Calculated properties

Within r2SCAN, Zr2Ge (space group I4/mcm, No. 140) is found to have a DFT-r2SCAN adsorption energy of atomic fluorine of -2.51 eV.